Simulation summary

1. clean Ru(0001), reaction [C6H13S]* + HfCp(NMe2)3 → NMe2* + [C6H13S]Hf(C5H5)(NMe2)2 (HfCp(NMe2)3 = (cyclopentadienyl)tris(dimethylamido)hafnium) at a full inhibitor layer of hexanethiol (bound by HexSH → C6H13S* + ½ H2; 5.7 per nm²), less one molecule per cell,, 1.57 nm² cell: rev-vdW-DF2//r2SCAN+rVV10 (remark: not checked against measurements; from a constrained structure, not a true saddle) energy of the transition state with respect to the separated reactants 5.77 eV, reaction barrier from the adsorbed state 6.42 eV